DFT results

With r2SCAN meta-GGA, we obtain for Ta₃W₂ [I4/mmm] a density of states within about 0.2 eV of the Fermi level of 0.851 states/eV per atom.
With DFT (PBEsol), we obtain for Hf₃TaO [Pm3̄m] a lowest optical phonon at the zone centre (negative if imaginary) of 116.5 cm⁻¹.
With PBEsol+D3, we obtain for Cs₂SrCdCl₆ [Fm3̄m] a bulk modulus of 33 GPa.
With r2SCAN+D3(BJ), we obtain for AuGaSSe [P6₃mc] (in the InGaSSe lattice) a density of states within about 0.2 eV of the Fermi level of 0.606 states/eV per atom.
Calculations on Ruddlesden-Popper Ba₂SnO₄ [I4/mmm] (uniaxial [001] strain of -0.5%) with HSE06 hybrid DFT yield a mean transverse strain of 0.148 %.
Calculations on Ag₂ScF₅ [Immm] (pressurized to 3 GPa) with r2SCAN meta-GGA yield a volume of 13.7 Å³/atom.
With DFT (PBEsol), we obtain for Sn4Si5Ge [Imm2] a bulk modulus of 64 GPa.
Calculations on Ba2Sc2O5 [P4/mmm] (at 3 GPa) with r2SCAN meta-GGA yield a lowest optical phonon at the zone centre (negative if imaginary) of 89.74 cm⁻¹.